First-principles data

r2SCAN-L gives a Re_Pt center in moncheite (PtTe2) (1 out of 9) (remark: doubtful: it includes the strain energy of another functional's geometry) a substitution energy of 1.9 eV. HSE06 predicts that a Ge_B center (site 2 of 2) in Al2B3N5 (Imm2, orthorhombic) (1 out of 15) (remark: doubtful: it includes the strain energy of another functional's geometry) has a substitution energy of 4.8 eV. r2SCAN gives a Pt_Si center in A15 Nb3Si (Pm-3n, cubic) (1 out of 8) a substitution energy of -0.3 eV. r2SCAN gives N substituting for O (next to 2 Cd, 2 Mg and 2 Zn) in MgCdZn2O4 (Cmmm) (1 in 16) a substitution energy of 5.1 eV. HSE06 predicts that a Ge_C center in Zr8C3N4O (R-3m, rhombohedral) (1 out of 6) (remark: doubtful: it includes the strain energy of another functional's geometry) has a substitution energy of 4.0 eV. LDA predicts that a Sc_Cu center in 2H-CuAlO2 (1 out of 8) (remark: doubtful: it includes the strain energy of another functional's geometry) has a substitution energy of -1.1 eV. rVV10 gives Se substituting for Te (site 1 of 3) in W3MoS5Te3 (P3m1) (1 in 9) a substitution energy of -0.9 eV. HSE06 gives a Zr_Ti center (next to 6 Al and 6 Ti) in Ti-Al compound TiAl (Pmma, orthorhombic) (1 out of 16) a substitution energy of 0.4 eV. PBEsol predicts that Ga substituting for In in Mg6RhIn2 (P31m) (1 in 12) has a substitution energy of 0.0 eV. PBEsol gives a Si_C center in TlBC4N4 (C2/c, monoclinic) (1 out of 16) (remark: doubtful: it relaxed to a cell whose proportions differ from the given one's by over 8%) a substitution energy of 1.5 eV. PBEsol gives a Pb_Sn center (site 1 of 2) in lanthanum tin phosphide (La8Sn5P) (I-4, tetragonal) (1 out of 10) a substitution energy of 0.4 eV. mBEEF gives a Sb_P center (next to 2 Hf and 4 Zr) in hafnium zirconium phosphide (HfZr3P4) (Pm-3m, cubic) (1 out of 16) (remark: doubtful: it includes the strain energy of another functional's geometry) a substitution energy of 2.0 eV.